amorphous SiO2 with 4.1 OH per nm², reaction O-H* + HfCl4 → O-HfCl3* + HCl at a full inhibitor layer of methanesulfonic acid (bound by MeSO3H + OH* → CH3SO3* + H2O; 3.4 per nm²), 1.45 nm² cell | r²SCAN+rVV10 (remark: one patch of a glass that a learned potential made; the slab has a lower form) | transition-state Bader charge of the reacting O atom -1.54 e | transition-state Bader charge of the reacting H atom 0.40 e | transition-state Bader charge of the reacting Hf atom 2.55 e | transition-state Bader charge of the reacting Cl atom -0.38 e
amorphous Al2O3 with 7.2 OH per nm², reaction [C2H3O2]* + Mo(PhEt)2 → [C2H3O2]Mo(PhEt)* + PhEt (Mo(PhEt)2 = bis(ethylbenzene)molybdenum) at a full inhibitor layer of acetic acid (bound by AcOH + OH* → C2H3O2* + H2O; 5.4 per nm²), less one molecule per cell,, 1.11 nm² cell | r²SCAN+rVV10 (remark: an unconfirmed saddle; one patch of a glass that a learned potential made; the reference layer relaxed to a lower form; the slab has a lower form) | transition-state Bader charge of the reacting O atom -1.26 e | transition-state Bader charge of the reacting Mo atom 1.16 e
monoclinic HfO2(-111) ALD starting surface with 2.3 terminal hydroxyls and 2.3 bridging hydroxyls (OH) per nm², reaction O-H* + Hf(MeCp)2Me(OMe) → O-Hf(MeCp)2(OMe)* + CH4 (first ligand exchange), lateral cell area of 1.31 nm² | r²SCAN+rVV10 (remark: other bonds change too) | transition-state Bader charge of the reacting O atom -1.30 e | transition-state Bader charge of the reacting H atom 0.48 e | transition-state Bader charge of the reacting Hf atom 2.35 e | transition-state Bader charge of the reacting C atom -0.43 e